At the DFT (PBE) level, the (100) facet of GaAl2PAs2 (Imm2) (slab thickness = 8.0 Å) shows an E_vac − E_VBM of 5.4 eV.